Zr2Pt2GaSb (I-42d) (at 2 GPa) was studied in DFT (r2SCAN), where its volume equals 20.5 Å³ per atom.

B1 CdSe (pressure: 2 GPa) was studied in DFT (PBEsol), where its bulk modulus equals 81 GPa. In experiments on CdSe (6-coordinate, Fm-3m), the bulk modulus is 74 GPa (high-pressure phase).